{"compound": "indium manganese iron oxide In2MnFeO6", "space_group": "R3, no. 146", "system": "on the lattice of Bi2MnFeO6", "method": "revPBE", "calculated energy gap [eV]": 0.00}